Computed values

Within HISS, Al replacing Hf near the interface of an amorphous HfO2 layer on amorphous InGaZn4O7 (1.0 Å into the amorphous HfO2 from interface 1, at a site bonded to 5 O) (remark: one site in one model; shallow levels aren't counted) is found to have a lowest-formation-energy charge state with the Fermi level at the valence band edge of amorphous InGaZn4O7 of 1 e and a most stable charge state when EF lies at the CBM of a-InGaZn4O7 of -1 e.